Crystal; Symmetry; Method; Result
LaMn4Al8 intermetallic; I4/mmm, #139; DFT-r2SCAN; "occupation n_3p per Al atom 2.3; occupied Al 3p band center relative to the Fermi level -3.56 eV"
Cs2GaTiCl6 (cesium gallium titanium chloride); Immm, #71; r2SCAN+U+rVV10; "occupation n_5p per Cs atom 6.0; centre of gravity of the occupied Cs 5p states with respect to the top of the valence band -7.67 eV; occupation n_4s per Ga atom 1.9; centre of gravity of the occupied Ga 4s states with respect to the top of the valence band -2.86 eV; occupation n_4p per Ga atom 0.9; occupation n_3d per Ti atom 2.4"
Co2Ir intermetallic; Cm, #8; DFT-r2SCAN; "occupation n_3d per Co atom 7.7; occupied Co 3d band center relative to the Fermi level -2.69 eV; occupation n_5d per Ir atom 8.0; occupied Ir 5d band center relative to the Fermi level -3.66 eV"
Hf4PtGa intermetallic; P4/mcc, #124; DFT-r2SCAN; "occupation n_4p per Ga atom 2.5; occupied Ga 4p band center relative to the Fermi level -2.51 eV"
Ag2Au8In intermetallic; C2/m, #12; DFT-r2SCAN; "occupation n_5p per In atom 2.3; occupied In 5p band center relative to the Fermi level -4.05 eV"
Mg12Ag2Ga5; C2/m; DFT-r2SCAN; "occupation n_4d per Ag atom 9.8; occupied Ag 4d band center relative to the Fermi level -5.69 eV; occupation n_4s per Ga atom 1.6; occupied Ga 4s band center relative to the Fermi level -6.35 eV; occupation n_4p per Ga atom 3.3; occupied Ga 4p band center relative to the Fermi level -2.89 eV"
AcZnIO6; P312; DFT-r2SCAN; "occupation n_3d per Zn atom 9.9; centre of gravity of the occupied Zn 3d states with respect to the top of the valence band -3.97 eV; occupation n_6d per Ac atom 1.0; centre of gravity of the occupied Ac 6d states with respect to the top of the valence band -3.19 eV; occupation n_5f per Ac atom 0.4; centre of gravity of the occupied Ac 5f states with respect to the top of the valence band -2.54 eV"
NbCoNiGa intermetallic; F-43m, #216; DFT-r2SCAN; "occupation n_4s per Ga atom 1.1; occupied Ga 4s band center relative to the Fermi level -8.13 eV; occupation n_4p per Ga atom 2.7; occupied Ga 4p band center relative to the Fermi level -4.00 eV"
LaAgSi (lanthanum silver silicide); P63mc, #186; DFT-r2SCAN; "occupation n_5d per La atom 2.0; occupied La 5d band center relative to the Fermi level -2.57 eV; occupation n_4f per La atom 0.2; occupied La 4f band center relative to the Fermi level -1.79 eV; occupation n_4d per Ag atom 9.7; occupied Ag 4d band center relative to the Fermi level -5.56 eV"
SrYPd2 intermetallic; P4/mmm, #123; DFT-r2SCAN; "occupation n_4d per Y atom 2.0; occupied Y 4d band center relative to the Fermi level -2.51 eV; occupation n_4d per Pd atom 9.5; occupied Pd 4d band center relative to the Fermi level -3.10 eV"
Ba2Zn4Sn3Bi intermetallic; P-4m2, #115; DFT-r2SCAN; "occupation n_5p per Sn atom 3.8; occupied Sn 5p band center relative to the Fermi level -2.44 eV; occupation n_6s per Bi atom 1.9; occupied Bi 6s band center relative to the Fermi level -11.17 eV; occupation n_6p per Bi atom 4.0; occupied Bi 6p band center relative to the Fermi level -3.05 eV"
KPbSnCl5 (potassium lead tin chloride); C2/c, #15; r2SCAN+rVV10; "occupation n_3p per K atom 6.0; centre of gravity of the occupied K 3p states with respect to the top of the valence band -12.34 eV; occupation n_6s per Pb atom 2.0; centre of gravity of the occupied Pb 6s states with respect to the top of the valence band -6.40 eV; occupation n_6p per Pb atom 1.3; occupation n_5s per Sn atom 1.9"
La2Mg12Ga7; P-3; DFT-r2SCAN; "occupation n_5d per La atom 2.3; occupied La 5d band center relative to the Fermi level -1.95 eV; occupation n_4f per La atom 0.2; occupied La 4f band center relative to the Fermi level -1.06 eV; occupation n_4s per Ga atom 1.6; occupied Ga 4s band center relative to the Fermi level -6.30 eV"
MnNi6Al intermetallic; P4/mmm, #123; DFT-r2SCAN; "occupation n_3d per Mn atom 5.7; occupied Mn 3d band center relative to the Fermi level -2.61 eV; occupation n_3d per Ni atom 8.8; occupied Ni 3d band center relative to the Fermi level -2.12 eV; occupation n_3p per Al atom 2.5; occupied Al 3p band center relative to the Fermi level -4.31 eV"
Yb2RhRuO6 (ytterbium rhodium ruthenium oxide); C2/m, #12; DFT-r2SCAN; "occupation n_5d per Yb atom 1.0; occupied Yb 5d band center relative to the Fermi level -5.25 eV; occupation n_4f per Yb atom 13.3; occupied Yb 4f band center relative to the Fermi level -1.40 eV; occupation n_4d per Rh atom 7.3; occupied Rh 4d band center relative to the Fermi level -3.19 eV"
La2NCl; R-3m, #166; DFT-r2SCAN; "occupation n_3p per Cl atom 5.3; occupied Cl 3p band center relative to the Fermi level -7.05 eV"
Pd12In3Al intermetallic; P4/mmm, #123; DFT-r2SCAN; "occupation n_3p per Al atom 1.9; occupied Al 3p band center relative to the Fermi level -3.89 eV"
Ni3Pt4Cu; Pmma; DFT-r2SCAN; "occupation n_3d per Ni atom 8.7; occupied Ni 3d band center relative to the Fermi level -2.11 eV; occupation n_5d per Pt atom 9.0; occupied Pt 5d band center relative to the Fermi level -3.59 eV; occupation n_3d per Cu atom 9.7; occupied Cu 3d band center relative to the Fermi level -2.60 eV"
CaLa2Bi3 intermetallic; Immm, #71; r2SCAN+rVV10; "occupation n_5d per La atom 2.0; occupation n_4f per La atom 0.1; occupied La 4f band center relative to the Fermi level -0.63 eV; occupation n_6s per Bi atom 1.7; occupied Bi 6s band center relative to the Fermi level -9.75 eV; occupation n_6p per Bi atom 4.0"
MnPd15Sb4; P4/mmm; DFT-r2SCAN; "occupation n_3d per Mn atom 5.4; occupied Mn 3d band center relative to the Fermi level -3.18 eV; occupation n_4d per Pd atom 9.4; occupied Pd 4d band center relative to the Fermi level -3.06 eV; occupation n_5s per Sb atom 1.6; occupied Sb 5s band center relative to the Fermi level -10.11 eV"
Y3Cu4Al2 intermetallic; C2/m, #12; DFT-r2SCAN; "occupation n_4d per Y atom 2.2; occupied Y 4d band center relative to the Fermi level -2.15 eV; occupation n_3d per Cu atom 9.7; occupied Cu 3d band center relative to the Fermi level -3.30 eV; occupation n_3p per Al atom 2.6; occupied Al 3p band center relative to the Fermi level -2.29 eV"
CaGe3Se4; Pm, #6; r2SCAN+rVV10; "occupation n_4s per Ge atom 1.9; centre of gravity of the occupied Ge 4s states with respect to the top of the valence band -7.30 eV; occupation n_4p per Ge atom 2.0; occupation n_4p per Se atom 4.6; centre of gravity of the occupied Se 4p states with respect to the top of the valence band -3.34 eV"
C17H18N4S; P-1, #2; r2SCAN+rVV10; "occupation n_3p per S atom 4.4; centre of gravity of the occupied S 3p states with respect to the top of the valence band -1.30 eV"
ZnCrRhO4; Imma; r2SCAN+U; "occupation n_3d per Zn atom 9.9; centre of gravity of the occupied Zn 3d states with respect to the top of the valence band -5.95 eV; occupation n_3d per Cr atom 4.1; centre of gravity of the occupied Cr 3d states with respect to the top of the valence band -2.91 eV; occupation n_4d per Rh atom 7.3; centre of gravity of the occupied Rh 4d states with respect to the top of the valence band -2.38 eV"